Calculated properties

formula & symmetry & system & method & result \\
\hline
cubic GeV & P2$_1$3 & lattice fixed to that of RuGe & HISS & density of states N(E) averaged over approximately E$_F$ ± 0.2 eV 0.284 states/eV per atom \\
hexagonal Ga$_2$Sc & P6/mmm & - & optB88-vdW & density of states N(E) averaged over approximately E$_F$ ± 0.2 eV 0.422 states/eV per atom; mean Fermi velocity ⟨v$_F$⟩ 5.502 10⁵ m/s \\
Nb5Al3 & Cmmm & on the lattice of Nb5In3 & DFT (r2SCAN) & density of states N(E) averaged over approximately E$_F$ ± 0.2 eV 0.679 states/eV per atom \\
Y3Ru2Ga & P4/mmm & - & hybrid DFT (HSE06) & density of states N(E) averaged over approximately E$_F$ ± 0.2 eV 0.392 states/eV per atom \\
hexagonal AgScSn & P6$_3$mc & - & r²SCAN+SOC & density of states N(E) averaged over approximately E$_F$ ± 0.2 eV 0.201 states/eV per atom \\
orthorhombic Al$_3$SnTa$_2$ & Fmmm & - & DFT (r2SCAN) & density of states N(E) averaged over approximately E$_F$ ± 0.2 eV 0.287 states/eV per atom \\
orthorhombic As$_3$Ga$_3$InN & Amm2 & - & DFT (PBEsol) & density of states N(E) averaged over approximately E$_F$ ± 0.2 eV 0.228 states/eV per atom; Voigt–Reuss–Hill shear modulus 21.93 GPa; Hill-averaged Young's modulus 59.57 GPa; Hill-averaged Poisson ratio 0.358; estimated Vickers hardness (empirical correlation) 3.311 GPa; speed of sound (longitudinal, polycrystalline) 4.203 km s⁻¹ \\
tetragonal CaGeN & P4/nmm & uniaxially strained by +3% along [001], zero transverse strain & DFT (LDA) & density of states N(E) averaged over approximately E$_F$ ± 0.2 eV 0.183 states/eV per atom \\
PrIrPt & Imma & - & r²SCAN+SOC & density of states N(E) averaged over approximately E$_F$ ± 0.2 eV 0.789 states/eV per atom; max. atomic spin moment m$_s$ 1.971 μ_B; largest magnitude of the atomic orbital moment μ$_L$ 0.419 μ_B \\
tetragonal NbScSi$_4$Zr$_4$ & P4/m & - & DFT (PBEsol) & density of states N(E) averaged over approximately E$_F$ ± 0.2 eV 0.774 states/eV per atom; Voigt–Reuss–Hill shear modulus 94.13 GPa; Hill-averaged Young's modulus 231.7 GPa; stiffness matrix element C11 274.3 GPa; stiffness matrix element C12 80.24 GPa; stiffness matrix element C13 93.66 GPa \\
orthorhombic nickel monosilicide (NiSi) & Pmmn & - & DFT (LDA) & density of states N(E) averaged over approximately E$_F$ ± 0.2 eV 0.269 states/eV per atom; mean Fermi velocity ⟨v$_F$⟩ 5.968 10⁵ m/s \\
ε-Cu$_3$Sn & Pmmn & shear strain of +4.5% between the [010] and [100] directions & DFT (r2SCAN) & density of states N(E) averaged over approximately E$_F$ ± 0.2 eV 0.257 states/eV per atom; strain-induced change in total energy 5.635 meV atom⁻¹; shear stress 2.740 GPa \\
rhombohedral Sb$_3$Se$_2$ & R$\bar{3}$m & (0001) plane strained biaxially by -1.2% & DFT (r2SCAN) & density of states N(E) averaged over approximately E$_F$ ± 0.2 eV 0.578 states/eV per atom; strain-induced change in total energy 1.777 meV atom⁻¹; mean in-plane stress σ$_∥$ (positive = tensile) -0.879 GPa \\
monoclinic NbPt$_2$Ta & C2/m & (001) plane strained biaxially by +0.8% & DFT (PBEsol) & density of states N(E) averaged over approximately E$_F$ ± 0.2 eV 0.801 states/eV per atom; strain-induced change in total energy 3.146 meV atom⁻¹; mean in-plane stress σ$_∥$ (positive = tensile) 3.854 GPa \\
tetragonal CGe$_3$ & P$\bar{4}$m2 & - & DFT (r2SCAN) & density of states N(E) averaged over approximately E$_F$ ± 0.2 eV 0.059 states/eV per atom \\
monoclinic NPS$_2$Y$_4$ & P2/m & - & BEEF-vdW & density of states N(E) averaged over approximately E$_F$ ± 0.2 eV 0.306 states/eV per atom \\
Hf2ZrSeTe5 & P3m1 & - & r²SCAN+D3(BJ) & density of states N(E) averaged over approximately E$_F$ ± 0.2 eV 0.172 states/eV per atom \\
tetragonal AlCu$_2$Ni$_2$ & I4/mmm & (001) plane strained biaxially by +1% & DFT (LDA) & density of states N(E) averaged over approximately E$_F$ ± 0.2 eV 0.442 states/eV per atom \\
hexagonal Al$_3$Ti$_4$ & P6/mmm & - & DFT (LDA) & density of states N(E) averaged over approximately E$_F$ ± 0.2 eV 0.604 states/eV per atom \\
orthorhombic AsBi$_3$Nb$_3$Ta & Pmm2 & uniaxially strained by +2.4% along [010], zero transverse strain & hybrid DFT (HSE06) & density of states N(E) averaged over approximately E$_F$ ± 0.2 eV 0.215 states/eV per atom; strain-induced change in total energy 7.705 meV atom⁻¹; σ$_{uniaxial}$ (tensile > 0) 4.738 GPa \\
rhombohedral CrF$_6$Sr & R$\bar{3}$m & - & DFT (PBEsol) & density of states N(E) averaged over approximately E$_F$ ± 0.2 eV 0.856 states/eV per atom; spin polarisation near the Fermi level 100 %; max. atomic spin moment m$_s$ 1.698 μ_B \\
orthorhombic AlCu$_3$NbTi & Amm2 & - & DFT (LDA) & density of states N(E) averaged over approximately E$_F$ ± 0.2 eV 0.844 states/eV per atom \\
hexagonal Al$_2$C & P6$_3$/mmc & - & DFT (LDA) & density of states N(E) averaged over approximately E$_F$ ± 0.2 eV 0.049 states/eV per atom \\
BeAg2SnTe4 & I-42m & - & WC & density of states N(E) averaged over approximately E$_F$ ± 0.2 eV 0.199 states/eV per atom \\